DFT results

Q: What does MACE-MPA-0 (machine-learned potential) give for HfZrNb2O8 in Pm (+0.75% uniaxial strain along [001])?
A: The strain-induced change in total energy is 0.199 meV/atom and the tension-positive uniaxial stress is 0.753 GPa.

Task: estimate the MACE-MPA-0 (machine-learned potential) result for the iron chromium selenide FeCr₂Se₄ in C2/m (+3% (010) biaxial strain).
Answer: strain-induced change in total energy 8.152 meV/atom and average in-plane normal stress (+ tensile, − compressive) 2.267 GPa

Q: What does PET-MAD-S 1.6 (machine-learned potential) give for ZrSiS in P4/nmm (+1.6% biaxial strain in the (110) plane, other dimensions held)?
A: The strain-induced change in total energy is 7.530 meV/atom and the average in-plane normal stress (+ tensile, − compressive) is 4.266 GPa.

Q: What does GFN1-xTB (tight binding) give for PbSi₃C₄ in P3m1 ([112̄0] axis strained by +1.5%, remaining dimensions unchanged)?
A: The strain-induced change in total energy is 2.916 meV/atom and the tension-positive uniaxial stress is 4.877 GPa.